DFT results

LaZnGeF [P4/nmm] by r²SCAN => La 5d PDOS at E$_F$ (states/eV/La atom) 0.078, La 4f PDOS at E$_F$ (states/eV/La atom) 0.041, Zn 3d PDOS at E$_F$ (states/eV/Zn atom) 0.006, Ge 4s PDOS at E$_F$ (states/eV/Ge atom) 0.001, Ge 4p PDOS at E$_F$ (states/eV/Ge atom) 0.12, F 2p PDOS at E$_F$ (states/eV/F atom) 0.004
Ba2OClF [P3m1] by r2SCAN+rVV10 shifted to the HSE06 gap => direct optical absorption onset E$_{onset}$ at 1 μm⁻¹ 5.13 eV, computed excess of the optical onset over the energy gap 0.42 eV, direct optical absorption onset E$_{onset}$ at 10 μm⁻¹ 5.42 eV, absorption coefficient at 589 nm from direct transitions 0.00 per μm, photovoltaic efficiency limit of a 0.5 μm film from direct optical transitions 0.0 %